Computed values

At the ωB97M-V/SMD//B3LYP-D4 level, aq. HO2⁻ oxidation of Si(SiH3)(OH)2-SiH3 (Si-Si bond, Si cluster model) (6 more waters included explicitly, 1 mol dm⁻³ etchant, oxidation proceeds stepwise) (remark: this method missed its lab check) shows a ΔG‡(25 °C, largest rise from reactants or any earlier minimum) of 33.4 kJ mol⁻¹, a log10 of the reaction rate per bond in 1/s from the Eyring equation at 25 °C with 1 M etchant of 6.9 and a log10 k_Eyring (second order, per bond, k in L mol⁻¹ s⁻¹, dilute limit, 25 °C) of 9.9.

According to ωB97M-V/SMD//B3LYP-D4, the hydrolysis of the Si-Si bond in SiH(SiH3)2-SiH3 (a cluster model of silicon) in aqueous solution (pure water, 2 explicit water molecules added, direct reaction, no adduct formed) (remark: this method missed its lab check) has a ΔG‡(25 °C, largest rise from reactants or any earlier minimum) of 151.9 kJ mol⁻¹ and a log10 k (Eyring, per bond, k in s⁻¹, 25 °C, pure water) of -13.8.

At the ωB97M-V/C-PCM//B3LYP-D4 level, aqueous-phase scission of the silicon–nitrogen bond in SiF3-NHSi(CH3)3 (a molecular model for SiCN) by the HF2⁻ ion (3 extra explicit H2O, [etchant] = 1 M, associative alternative to the lowest pathway found) (remark: this method missed its lab check; rough, as a constrained structure stands in for a saddle; ωB97M-V's Si-N barriers are far below those from measured etch rates) shows a ΔG‡(25 °C, largest rise from reactants or any earlier minimum) of 41.6 kJ mol⁻¹.

At the LC-ωPBE-D3(BJ)/SMD//B3LYP-D4 level, the wet-etch step in which water, with the help of NH3(aq), cleaves the B-O bond of B(OH)F-OSi(OH)3 (model cluster for borosilicate glass) (associative attack at 1 molar etchant, with 3 more water molecules included explicitly) (remark: this method missed its lab check) shows a ΔG‡(25 °C, largest rise from reactants or any earlier minimum) of 59.2 kJ mol⁻¹ and a log10 of the reaction rate per bond in 1/s from the Eyring equation at 25 °C with 1 M etchant of 2.4.

At the DLPNO-CCSD(T)/CBS//B3LYP-D4 plus ωB97M-V/SMD solvation level, the Si-H bond cleavage of cluster SiH2(GeH3)-H (SiGe model) by HF(aq) with H3O⁺(aq) (1 M pre-complexed etchant, +3 explicit H2O, direct reaction, no adduct formed) (remark: this method missed its lab check) shows a ΔG‡(25 °C, largest rise from reactants or any earlier minimum) of 108.0 kJ mol⁻¹ and a lg(k/s⁻¹) per bond from Eyring theory at 25 °C and c(preassociated etchant) = 1 mol/L of -6.1.

At the PBE0-D3(BJ)/SMD//B3LYP-D4 level, the aqueous cleavage of the Ga-N bond of Ga(OH)2(H2O)-NHGa(OH)2(H2O) (a cluster model of GaN) by HF2⁻ with NH4⁺ (3 further explicit waters, etchant at 1 mol/L, its parts already together, an alternative to the lowest path found, a path on which the metal first binds the new group) (remark: this method missed its lab check; the metal has fewer neighbors than in many solids, so may react far more easily than its film; the metal may hold too few waters; ωB97M-V's barriers on metals are below measured ones; forms with a further bridge, which can be much lower, were left out) shows a ΔG‡(25 °C, largest rise from reactants or any earlier minimum) of 64.3 kJ mol⁻¹.

At the PBE0-D3(BJ)/SMD//B3LYP-D4 level, the aqueous oxidation of the Ge-Si bond of Ge(OH)-Si at a corner of a ten-atom cage cut from silicon and capped with H, as on a (111) face, with Si elsewhere (a cluster model of SiGe) by H2O2 (3 further explicit waters, etchant at 1 mol/L, an alternative to the lowest path found, multistep oxidation) (remark: this method missed its lab check; ωB97M-V's barriers for Ge and SiGe are far above those from measured etch rates) shows a ΔG‡(25 °C, largest rise from reactants or any earlier minimum) of 84.9 kJ mol⁻¹.

According to LC-ωPBE-D3(BJ)/SMD//B3LYP-D4, the SiH3-SiH3 silicon cluster model with its Si-Si bond oxidized by HO2⁻ in aqueous solution (6 more waters included explicitly, 1 mol dm⁻³ etchant, oxidation proceeds stepwise) (remark: this method missed its lab check) has a ΔG‡(25 °C, largest rise from reactants or any earlier minimum) of 92.8 kJ mol⁻¹ and a log10 of the reaction rate per bond in 1/s from the Eyring equation at 25 °C with 1 M etchant of -3.5.

According to r2SCAN-D4/SMD//B3LYP-D4, the aqueous cleavage of the Si-H bond of Si-H at a corner of a ten-atom cage cut from silicon and capped with H, as on a (111) face (a cluster model of silicon) by F⁻ with NH4⁺ (associative mechanism, not the lowest pathway located, 3 additional explicit waters, preformed etchant complex at 1 mol/L) (remark: this method missed its lab check; rough, as a constrained structure stands in for a saddle) has a ΔG‡(25 °C, largest rise from reactants or any earlier minimum) of 126.5 kJ mol⁻¹.

According to LC-ωPBE-D3(BJ)/SMD//B3LYP-D4, the aqueous cleavage of the Al-O bond of Al(OH)2(H2O)-OSi(OH)3 (a cluster model of a silicate of Al) by H3PO4 (3 further explicit waters, etchant at 1 mol/L, an alternative to the lowest path found, a path on which the metal first binds the new group) (remark: this method missed its lab check; the metal has fewer neighbors than in many solids, so may react far more easily than its film; the metal may hold too few waters; ωB97M-V's barriers on metals are below measured ones; forms with a further bridge, which can be much lower, were left out) has a ΔG‡(25 °C, largest rise from reactants or any earlier minimum) of 46.9 kJ mol⁻¹.

At the ωB97M-V/C-PCM//B3LYP-D4 level, H3O⁺-assisted hydrolysis of Sn(OH)2F–OSn(OH)3 (a cluster mimicking SnO2) at the Sn–O bond in water (3 additional explicit water molecules, 1 M etchant, hydrolysis) (remark: this method missed its lab check; the metal has fewer neighbors than in many solids, so may react far more easily than its film; the metal may hold too few waters; ωB97M-V's barriers on metals are below measured ones; forms with a further bridge, which can be much lower, were left out) shows a ΔG‡(25 °C, largest rise from reactants or any earlier minimum) of 52.9 kJ mol⁻¹ and a log10 of the reaction rate per bond in 1/s from the Eyring equation at 25 °C with 1 M etchant of 3.5.

According to LC-ωPBE-D3(BJ)/SMD//B3LYP-D4, H2O2-induced Ge-O bond rupture in Ge(OH)F2-OSiH3 in water, without breaking the O-O bond of H2O2, a cluster model of SiGe's oxide (associative attack at 1 molar etchant, with 3 more water molecules included explicitly) (remark: this method missed its lab check; another of the molecules may react from a side branch more easily) has a Gibbs free energy barrier at 25 °C (largest rise from the reactants or any preceding minimum, including off-path minima) of 39.7 kJ mol⁻¹ and a log10 of the reaction rate per bond in 1/s from the Eyring equation at 25 °C with 1 M etchant of 5.8.

According to r2SCAN-D4/SMD//B3LYP-D4, the splitting of the silicon model compound SiF3-Si(OH)3 at the Si-Si bond by the HF2⁻ anion in water (associative attack at 1 molar etchant, with 3 more water molecules included explicitly) (remark: this method missed its lab check) has a ΔG‡(25 °C, largest rise from reactants or any earlier minimum) of 74.2 kJ mol⁻¹ and a log10 of the reaction rate per bond in 1/s from the Eyring equation at 25 °C with 1 M etchant of -0.2.

At the PBE0-D3(BJ)/SMD//B3LYP-D4 level, OH⁻-driven cleavage of the Si-O linkage of Si(OH)3-OH in water (associative attack at 1 molar etchant, with 4 more water molecules included explicitly) (remark: this method missed its lab check) shows a ΔG‡(25 °C, largest rise from reactants or any earlier minimum) of 54.1 kJ mol⁻¹ and a log10 of the reaction rate per bond in 1/s from the Eyring equation at 25 °C with 1 M etchant of 3.3.

At the PBE0-D3(BJ)/SMD//B3LYP-D4 level, the aqueous cleavage of the Si-O bond of Si(OH)F2-OH by HF2⁻ with NH4⁺ (microsolvated by 3 additional H2O, c(preassociated etchant) = 1 mol/L, associative path) (remark: this method missed its lab check) shows a ΔG‡(25 °C, largest rise from reactants or any earlier minimum) of 37.0 kJ mol⁻¹ and a lg(k/s⁻¹) per bond from Eyring theory at 25 °C and c(preassociated etchant) = 1 mol/L of 6.3.

At the PBE0-D3(BJ)/SMD//B3LYP-D4 level, the aqueous cleavage of the Si-O bond of Si-OH at a corner of the cage Si4O6, whose other corners bear H (a cluster model of SiO2) by HF2⁻ (3 further explicit waters, etchant at 1 mol/L, associative path) (remark: this method missed its lab check) shows a ΔG‡(25 °C, largest rise from reactants or any earlier minimum) of 37.6 kJ mol⁻¹ and a log10 of the reaction rate per bond in 1/s from the Eyring equation at 25 °C with 1 M etchant of 6.2.